Calculated properties

| formula | symmetry | system | functional | DOS within ~0.4 eV of E$_F$ [states/eV per atom] |
|---|---|---|---|---|
| V$_6$PtGa | #200 | - | hybrid DFT (HSE06) | 0.690 |
| RhSn$_2$ | #140 | substitutional Hf on the Rh site, 1 out of 8 | hybrid DFT (HSE06) | 0.332 |